Calculated properties

compound	space group	system	theory	remark	result	experimental value
(0 1 0) Se3YZr surface	P21/m	3.8-Å-thick slab	HISS	doubtful: this k-mesh is coarse for a metal	ionization energy 4.9 eV	-
(1 0 0) Os2Si2Y surface	I4/mmm	8.2-Å-thick slab	r2SCAN+SOC	-	work function 4.5 eV	-
(1 1 0) CdSn3Te4 surface	P4/mmm	12.4-Å-thick slab	r²SCAN	-	work function 4.3 eV	-
Sr12Ag2MgIn	Cmmm	-	optPBE-vdW	doubtful: it includes the strain energy of another functional's geometry	energy of mixing from Sr6AgIn and Sr6AgMg in the I4/mmm structure -0.698 meV/atom	-
MnAg7AuCu2	Cm	-	HISS	-	net moment 0.4 μB/atom	-
SnTiZr	-	film with its surfaces parallel to the (001) planes, around 8 Å in thickness, indices relative to the ordered structure's axes	WC	-	net moment 0.2 μB/atom	-
(0 1 0) Au3Mg8Sn2 surface	Cmmm	13.7-Å-thick slab	PBEsol	-	work function 4.4 eV	-
SrAl4O7	C2/c	As substituting for Al (site 1 of 2), 1 in 16	HISS	-	calculated widest gap near the Fermi level 5.617 eV; calculated gap between filled and empty levels 5.617 eV	SrAl4O7 (C2/c): optical gap 5.11 eV (powder, doped with 15% Dy3+, combustion synthesis, UV absorption)
(1 0 0) LaNRh2Si2 surface	I4/mmm	4.0-Å-thick slab	PBEsol	-	work function 4.3 eV	-
Ge2HgTe8Zn3	C2	-	PBEsol	-	density 6.258 g/cm³; mean distance to the nearest neighbour 2.632 Å; lattice constant a 8.405 Å; lattice constant b 11.73 Å; lattice constant c 8.414 Å; β of the conventional cell 90.04 °	-
AuMg4Pd3	R-3m	neutral Pd vacancy (site 2 of 2), vs. pure elements, 32 atoms/cell	PBEsol	-	defect formation energy 1.3 eV	-
Cl2CuK	-	film with its surfaces parallel to the (11-20) planes, around 10 Å in thickness, indices relative to the ordered structure's axes	PBEsol	-	calculated band gap 3.1 eV	-